Simulation summary

* gaseous CF2BrI, name: bromodifluoroiodomethane: r2SCAN-D4//ωB97X-D3(BJ) (remark: this method's mean absolute error is over its lab check's limit) ionization energy without geometry relaxation 9.79 eV
* gaseous ZrO2, name: zirconium dioxide: r2SCAN-D4//ωB97X-D3(BJ) (remark: not checked against measurements) ionization energy without geometry relaxation 8.96 eV, EA_vert 1.51 eV, adiabatic electron affinity EA_ad 1.59 eV, anion vertical electron detachment energy (VEDE) 1.62 eV
* gaseous SiCl3(NHtBu), name: (tert-butylamino)trichlorosilane: ωB97M-V//ωB97X-D3(BJ) (remark: not checked against measurements) ionization energy without geometry relaxation 9.46 eV, first adiabatic ionization energy 8.88 eV, adiabatic electron affinity EA_ad 0.19 eV, anion vertical electron detachment energy (VEDE) 2.36 eV
* gaseous Si(OtBu), name: (tert-butoxo)silicon: PBE0-D3(BJ)//ωB97X-D3(BJ) (remark: not checked against measurements) ionization energy without geometry relaxation 6.46 eV, first adiabatic ionization energy 5.98 eV, EA_vert 0.34 eV, adiabatic electron affinity EA_ad 0.51 eV, anion vertical electron detachment energy (VEDE) 0.64 eV
* gaseous Ta(SiH3)Cl4, name: tetrachloro(silyl)tantalum: B2GP-PLYP-D3(BJ)//ωB97X-D3(BJ) (remark: not checked against measurements) ionization energy without geometry relaxation 9.48 eV, first adiabatic ionization energy (cation relaxes to a rearranged structure) 8.08 eV, EA_vert 1.82 eV, adiabatic electron affinity EA_ad 2.27 eV, anion vertical electron detachment energy (VEDE) 2.68 eV
* gaseous Cu(allyl)2, name: bis(allyl)copper: ωB97M-V//ωB97X-D3(BJ) (remark: not checked against measurements; spin-contaminated) ionization energy without geometry relaxation 6.32 eV
* gaseous ScFCl2, name: dichlorofluoroscandium: PBE0-D3(BJ)//ωB97X-D3(BJ) (remark: not checked against measurements) ionization energy without geometry relaxation 11.41 eV, first adiabatic ionization energy 10.72 eV, EA_vert 1.39 eV, adiabatic electron affinity EA_ad 1.58 eV, anion vertical electron detachment energy (VEDE) 1.88 eV
* gaseous TeO(OH)2, name: dihydroxooxotellurium: CCSD(T)//ωB97X-D3(BJ) (remark: not checked against measurements) ionization energy without geometry relaxation 10.59 eV, first adiabatic ionization energy 10.14 eV, adiabatic electron affinity EA_ad 1.08 eV, anion vertical electron detachment energy (VEDE) 2.65 eV
* gaseous Zr(OH)4, name: tetrahydroxozirconium: ωB97M-V//ωB97X-D3(BJ) (remark: not checked against measurements) ionization energy without geometry relaxation 11.06 eV, first adiabatic ionization energy 10.33 eV
* gaseous GeHEt2, name: diethylhydridogermanium: ωB97M-V//ωB97X-D3(BJ) (remark: not checked against measurements) ionization energy without geometry relaxation 7.41 eV, first adiabatic ionization energy 6.51 eV, EA_vert 0.66 eV, adiabatic electron affinity EA_ad 1.35 eV, anion vertical electron detachment energy (VEDE) 1.82 eV
* gaseous SnEtCl2, name: dichloro(ethyl)tin: CCSD(T)//ωB97X-D3(BJ) (remark: not checked against measurements) ionization energy without geometry relaxation 8.54 eV, first adiabatic ionization energy 7.66 eV, EA_vert 2.49 eV, adiabatic electron affinity EA_ad 3.11 eV, anion vertical electron detachment energy (VEDE) 3.50 eV
* gaseous BaH, name: barium monohydride: PBE0-D3(BJ)//ωB97X-D3(BJ) (remark: not checked against measurements) ionization energy without geometry relaxation 4.82 eV, first adiabatic ionization energy 4.79 eV, EA_vert 0.69 eV, adiabatic electron affinity EA_ad 0.71 eV, anion vertical electron detachment energy (VEDE) 0.74 eV
* gaseous Cr(PF3), name: (trifluorophosphine)chromium: r2SCAN-D4//ωB97X-D3(BJ) (remark: not checked against measurements) ionization energy without geometry relaxation 6.55 eV, first adiabatic ionization energy 6.36 eV, EA_vert 0.26 eV, adiabatic electron affinity EA_ad 0.64 eV, anion vertical electron detachment energy (VEDE) 0.73 eV
* gaseous SbCl2(OMe), name: dichloro(methoxo)antimony: ωB97M-V//ωB97X-D3(BJ) (remark: not checked against measurements) ionization energy without geometry relaxation 10.57 eV, first adiabatic ionization energy 9.83 eV, adiabatic electron affinity EA_ad 1.48 eV, anion vertical electron detachment energy (VEDE) 3.30 eV
* gaseous Re(OH)2, name: dihydroxorhenium: CCSD(T)//ωB97X-D3(BJ) (remark: not checked against measurements; includes a large, rough spin-orbit shift; a ground state's spin is unsure) ionization energy without geometry relaxation 8.24 eV, adiabatic electron affinity EA_ad 1.04 eV
* gaseous SiMe(NHMe), name: methyl(methylamido)silicon: B2GP-PLYP-D3(BJ)//ωB97X-D3(BJ) (remark: not checked against measurements) ionization energy without geometry relaxation 8.11 eV, first adiabatic ionization energy 7.64 eV
* gaseous PdCl2(PMe3), name: dichloro(trimethylphosphine)palladium: ωB97M-V//ωB97X-D3(BJ) (remark: not checked against measurements) ionization energy without geometry relaxation 8.87 eV, first adiabatic ionization energy 8.67 eV, EA_vert 1.41 eV, adiabatic electron affinity EA_ad 2.05 eV, anion vertical electron detachment energy (VEDE) 2.58 eV
* gaseous GeCl2, name: germanium dichloride: ωB97M-V//ωB97X-D3(BJ) ionization energy without geometry relaxation 10.46 eV
* gaseous SiF2ClI, name: chlorodifluoroiodosilane: r2SCAN-D4//ωB97X-D3(BJ) (remark: this method's mean absolute error is over its lab check's limit) ionization energy without geometry relaxation 10.33 eV
* gaseous CHBrI2, name: bromodiiodomethane: B2GP-PLYP-D3(BJ)//ωB97X-D3(BJ) ionization energy without geometry relaxation 9.20 eV
* gaseous SnHEt3, name: triethylhydridotin: PBE0-D3(BJ)//ωB97X-D3(BJ) (remark: not checked against measurements) ionization energy without geometry relaxation 8.79 eV, first adiabatic ionization energy 8.03 eV
* gaseous TaCl5(NMe3), name: pentachloro(trimethylamine)tantalum: PBE0-D3(BJ)//ωB97X-D3(BJ) (remark: not checked against measurements) ionization energy without geometry relaxation 10.07 eV, adiabatic ionization potential (cation consists of loosely bound fragments) 8.18 eV, EA_vert 1.92 eV, adiabatic electron affinity EA_ad 2.21 eV, anion vertical electron detachment energy (VEDE) 2.46 eV
* gaseous SnMe(OH)3, name: trihydroxo(methyl)tin: PBE0-D3(BJ)//ωB97X-D3(BJ) (remark: not checked against measurements) ionization energy without geometry relaxation 10.35 eV, first adiabatic ionization energy 9.80 eV, adiabatic electron affinity EA_ad 0.45 eV, anion vertical electron detachment energy (VEDE) 1.99 eV
* gaseous GeCl4(NHMe2), name: tetrachloro(dimethylamine)germanium: B2GP-PLYP-D3(BJ)//ωB97X-D3(BJ) (remark: not checked against measurements) ionization energy without geometry relaxation 10.47 eV, adiabatic ionization potential (cation consists of loosely bound fragments) 8.15 eV, EA_vert 0.58 eV, adiabatic electron affinity EA_ad 1.84 eV, anion vertical electron detachment energy (VEDE) 3.01 eV